First-principles data

Si DB with N_2O backbonding near the Si$_2$N$_2$O/Si(001) interface, 3.4 Å into the amorphous Si2N2O from interface 2, total charge 0, reaction: Si-H → bare Si + H on a nearby anion by r²SCAN (remark: one path at one site in one model; a route with other bond changes is lower; only H's modes are counted; not checked against measurements) -> vibrational zero-point term in the forward activation barrier for ¹H -0.015 eV, ΔE$_{ZPE}$‡ (forward, D) -0.011 eV, ZPVE correction to the reverse reaction barrier with H -0.053 eV, zero-point energy correction to the reverse barrier for deuterium -0.038 eV, zero-point vibrational energy (ZPVE) correction to the energy of reaction, with H 0.038 eV, zero-point energy correction to the reaction energy, with deuterium 0.027 eV